Calculated properties

Q: What does r2SCAN give for AgCuZrS3 (Cmcm)?
A: The electron effective mass mn* (density of states) is 1.8 m_e, the 300 K effective density of conduction-band states NC is 5.9e+19 cm⁻³, the energy separation between the two lowest conduction bands is 0.00 eV, the effective mass of holes is 0.73 m_e, the valence-band density-of-states effective mass is 2.1 m_e and the effective density of states in the valence band at 300 K is 7.7e+19 cm⁻³.

Task: estimate the r2SCAN result for LaMgSn (P63/mmc).
Answer: unscreened Drude plasma frequency ħω_p 1.80 eV, minimum unscreened ħω_p over polarizations 1.42 eV, lowest-energy plasmon 12.16 eV, interband absorption edge 0.47 eV, opaque-surface solar absorptance α_sol 50 % and visible transmittance T_vis at a film thickness of 10 nm 27 %

Task: estimate the r2SCAN + spin-orbit coupling result for C21H30AuF6Sb (R3).
Answer: VB spin splitting 30 meV, valence-band spin-splitting constant 0.14 eV Å and CB spin splitting 0.00 meV

Task: estimate the r2SCAN + spin-orbit coupling result for C22H24CuN4O4 (P-1, No. 2).
Answer: orbital contribution to the Cu magnetic moment with spins oriented along [−0.13 −0.17 1] 0.021 Bohr magnetons and orbital contribution to the Cu magnetic moment with spins oriented along [1 −0.56 0.03] 0.022 Bohr magnetons

Q: What does r2SCAN give for AlSiZr2 (Amm2, No. 38)?
A: The Zr 4d orbital occupancy per atom is 3.2, the occupied Zr 4d band center relative to the Fermi level is -1.71 eV, the Al 3p orbital occupancy per atom is 2.3, the occupied Al 3p band center relative to the Fermi level is -2.67 eV, the Si 3p orbital occupancy per atom is 3.0 and the occupied Si 3p band center relative to the Fermi level is -3.03 eV.

Task: estimate the r2SCAN+U result for CsAcMo2O7 (P4/mmm).
Answer: electric field gradient Vzz at Mo 6.27 ×10²¹ V/m², (Vxx − Vyy)/Vzz at the Mo site 0.00, Mo NQCC (absolute value) 3.33 MHz and position of the highest-frequency peak in the molybdenum NQR spectrum 1.00 MHz

Q: What does HSE06 give for SbSiSe3 (R-3)?
A: The calculated lowest direct bandgap is 0.98 eV, the calculated band gap including spin-orbit coupling is 0.89 eV and the calculated smallest direct gap including spin–orbit coupling (SOC) is 0.89 eV.

Task: estimate the r2SCAN result for As2SbSc4Se (P2/m, No. 10).
Answer: interband imaginary permittivity ε″ at 0.5 eV 3.2, interband imaginary permittivity ε″ at 0.75 eV 4.0, interband imaginary permittivity ε″ at 1 eV 6.0, interband imaginary permittivity ε″ at 1.25 eV 8.4, interband imaginary permittivity ε″ at 1.5 eV 8.9 and interband imaginary permittivity ε″ at 2 eV 10

Q: What does r2SCAN give for M'-type EuO4Ta?
A: The G is 72.8 GPa, the elastic modulus (E) is 189 GPa, the Poisson's ratio ν is 0.29, the ρ is 8.65 g/cm³, the B is 149 GPa and the Ranganathan–Ostoja-Starzewski anisotropy index is 0.24.

Task: estimate the r2SCAN result for Hf2PdSb3 (P-4m2, No. 115).
Answer: calculated band gap including spin-orbit coupling 0.00 eV

Q: What does r2SCAN+rVV10 give for K3S4Sb (I-43m, No. 217)?
A: The centroid of the occupied S 3p PDOS (E_VBM = 0) is -1.18 eV.

Q: What does r2SCAN+rVV10 give for AtH3LiN (P21, No. 4)?
A: The distance to the convex hull is 0.0 meV/atom, the ρ is 3.83 g/cm³ and the formation enthalpy with spin-orbit coupling is -0.647 eV/atom.

Task: estimate the HSE06 result for AgTeO3 (P21/c).
Answer: calculated bandgap energy 3.35 eV

Q: What does r2SCAN+rVV10 give for GeSeY2 (R-3m, No. 166)?
A: The optical reflectivity R at 450 nm is 33 %, the optical reflectivity R at 550 nm is 33 %, the optical reflectivity R at 633 nm is 38 % and the optical reflectivity R at 650 nm is 39 %.

Task: estimate the r2SCAN result for BaGa3Pt (Cmcm, No. 63).
Answer: average volume of barium atoms by Bader partitioning 24.7 Å³, average volume of platinum atoms by Bader partitioning 26.7 Å³ and average volume of gallium atoms by Bader partitioning 19.0 Å³

Task: estimate the r2SCAN result for Sc4ZrCo (P4/mmm).
Answer: magnetic moment 0.18 μB/atom

Task: estimate the r2SCAN+rVV10 result for Al2Br6I2Pb (C2/m, No. 12).
Answer: volume per atom 35.9 A^3/atom

Q: What does r2SCAN+rVV10 give for BiPuCl6 (R-3)?
A: The Pu local moment is 4.70 Bohr magnetons.

Q: What does r2SCAN give for Co2Sc3Si4 (C2/m, No. 12)?
A: The elastic constant C11 is 214 GPa, the elastic constant C12 is 93.8 GPa, the elastic constant C13 is 58.5 GPa, the elastic constant C22 is 271 GPa, the elastic constant C23 is 69.8 GPa and the elastic constant C33 is 280 GPa.

Q: What does r2SCAN give for PtSn2Y6 (P-62m, No. 189)?
A: The total spin mag. moment incl. SO coupling is 3.22 μB per formula unit.

Task: estimate the r2SCAN shifted to the HSE06 gap result for AsCdGeP (Cc, No. 9).
Answer: RI (long-wavelength limit) 3.38, high-frequency dielectric constant 11.4, 589 nm refractive index 4.27, long-wavelength Δn 0.041, birefringence Δn at 589 nm 0.187 and E_onset (direct absorption, α = 1/μm) 1.27 eV

Task: estimate the r2SCAN result for IrLa2O6Zn (R-3, No. 148).
Answer: depth of the opposite-spin VBM below the overall VBM 0.13 eV and E_CBM(opposite spin) − E_CBM 2.21 eV

Task: estimate the r2SCAN result for Al3Ge2Hf3Ru (P-62m, No. 189).
Answer: Hf 5d orbital occupancy per atom 3.1, occupied Hf 5d band center relative to the Fermi level -2.94 eV, Ru 4d orbital occupancy per atom 7.6, occupied Ru 4d band center relative to the Fermi level -2.99 eV, Al 3p orbital occupancy per atom 2.2 and occupied Al 3p band center relative to the Fermi level -4.37 eV

Q: What does r2SCAN give for Be2(BO3)Br (R-3c)?
A: The volume per atom is 13.4 A^3/atom.

Task: estimate the r2SCAN result for HfMoAl (Amm2).
Answer: volume-specific absorption cross-section σ_abs/V of a small sphere in H₂O (400–700 nm) 13 μm²/μm³ and volume-specific absorption cross-section σ_abs/V of a small sphere in H₂O (700–1350 nm) 4.2 μm²/μm³

Q: What does r2SCAN+U+rVV10 give for Cl5CuMnRb2 (Cmc21, No. 36)?
A: The magnetic moment is 0.56 μB/atom.

Q: What does r2SCAN give for Pd6PtZn5 (Immm, No. 71)?
A: The N(EF) with SOC is 0.29 per eV per atom.

Q: What does r2SCAN+U give for Br8InNpTl2 (P2/m, No. 10)?
A: The magnetic moment is 0.33 μB/atom.

Task: estimate the r2SCAN+rVV10 result for AgPuRbS3 (P21/m, No. 11).
Answer: μ0M 0.29 T

Task: estimate the r2SCAN+rVV10 result for C7H6ClNO4S (P-1, No. 2).
Answer: energy separation between the two highest valence bands 0.11 eV

Q: What does r2SCAN give for Al3LaRu (P63/mmc, No. 194)?
A: The optical reflectivity R at 450 nm is 47 %, the optical reflectivity R at 550 nm is 49 %, the optical reflectivity R at 633 nm is 48 % and the optical reflectivity R at 650 nm is 48 %.

Task: estimate the r2SCAN+rVV10 result for BiLi3Sb2Sr2Yb (Amm2, No. 38).
Answer: E_f -1.04 eV/atom